Computed values

bare monoclinic-phase HfO2 (-111) substrate, surface Hf atom (bonded to 6 O, and to O of the adsorbate; 1.3 Å below the adsorbate-free surface's top heavy atom; one of 2 alike) beside intact adsorbed acetic acid, θ = 0.76 nm⁻²
functional: r2SCAN ΔSCF on r2SCAN+rVV10 geometries
remark: its lab check passed, but had no case like this; its calibration, in a metal, may not carry over; at best metastable, as a reacted form is lower; less sure for a transition metal in a compound
binding energy Eb of the hafnium 4f7/2 level with respect to the vacuum level of the surface without adsorbates (calibrated to one measured line): 21.61 eV

α-cristobalite SiO2(101) with 4.9 single silanols per nm², Hf atom (in Cl3HHfInO2; bonded to O and 3 Cl, and to O of the surface) of the adsorbed product of the step In-O-H* + HfCl4 → In-O-HfCl3* + HCl (earlier: InMe3 binds at O-H and loses Me as CH4, then H2O replaces the grafted group's Me with OH, releasing CH4 (twice)), coverage 0.61 per nm²
functional: r2SCAN ΔSCF on r2SCAN+rVV10 geometries
remark: its lab check passed, but had no case like this; its calibration, in a metal, may not carry over; the product may have lower forms; less sure for a transition metal in a compound
binding energy Eb of the hafnium 4f7/2 level with respect to the vacuum level of the surface without adsorbates (calibrated to one measured line): 22.81 eV